Calculated properties

With r²SCAN, we obtain for PbTa on amorphous HfO2 (remark: a learned potential made the glass) a work function of the separated electrode of 4.126 eV and a work of separation W_sep without relaxation of 0.318 J m⁻². With r²SCAN+rVV10, we obtain for Ia-3 Y2O3(110) on Pca21 ZrO2(110) a work of interfacial separation of 3.18 J m⁻², a shortest film–substrate distance of 2.09 Å and a potential step due to the interface dipole of -1.21 eV. With r²SCAN+rVV10 with HSE06 band edges, we obtain for an InSe(0001) (P-6m2)/CaF2(111) junction a VBO (InSe relative to CaF2) of 4.02 eV and a CBO (InSe relative to CaF2) of -4.37 eV. With r²SCAN, we obtain for Cl interstitial at the NiSi2(110)/Si(110) interface (areal density 1.59 × 10¹⁴ cm⁻²) (remark: another sort of site lies lower; an idealized interface; this method failed its lab check) a segregation energy from bulk Si of -0.76 eV, an E_seg (relative to bulk NiSi2) of -3.52 eV, a transfer energy from bulk Si to bulk NiSi2 of 2.75 eV and an electron barrier change due to interface doping, Φ_Bn(doped) − Φ_Bn(clean) of 0.10 eV. Calculations on Ru(10-10)/tetragonal PbTiO3(100) with r²SCAN+rVV10 (remark: this method failed a lab check: work of separation) yield a work of interfacial separation of 2.07 J m⁻². With r²SCAN+rVV10 with HSE06 band edges, we obtain for CoGe2(201)/rhombohedral LaAlO3(10-14) (remark: this method failed a lab check: a barrier's change between two metals on one substrate) a Schottky barrier to the conduction band of 1.60 eV and a Schottky barrier to the valence band of 3.64 eV. With r²SCAN+rVV10 with HSE06 band edges, we obtain for Pm-3m MgAg(111) on P63mc CdS(10-10) (remark: this method failed a lab check: a barrier's change between two metals on one substrate) a Schottky barrier to the conduction band of 0.10 eV and a Schottky barrier to the valence band of 2.09 eV. With r²SCAN+rVV10, we obtain for tetragonal ZrO2(100)/ZnSnF6(01-12) a work of interfacial separation of 0.51 J m⁻², a shortest film–substrate distance of 2.24 Å and a potential step due to the interface dipole of -0.50 eV. With r²SCAN with HSE06 band edges, we obtain for the PtSi/Si(111) metal-semiconductor junction, with Sb segregation (remark: this method failed its lab check) a Schottky barrier to the conduction band of 0.44 eV and a Schottky barrier to the valence band of 0.68 eV. Calculations on Re(0001) on a ZrO2-terminated cubic perovskite-structured BaZrO3(001) substrate with r²SCAN+rVV10 yield an interfacial separation of 2.27 Å. With r²SCAN+rVV10, we obtain for NdMg2(110)/Gd3Ga5O12(110) (remark: this method failed a lab check: work of separation) a work of interfacial separation of 2.76 J m⁻². Calculations on BaAg5(11-21)/AlGaN2(100) [wurtzite (11-20)] with r²SCAN+rVV10 with HSE06 band edges (remark: this method failed a lab check: a barrier's change between two metals on one substrate) yield a Schottky barrier to the conduction band of 1.96 eV and a Schottky barrier to the valence band of 2.43 eV.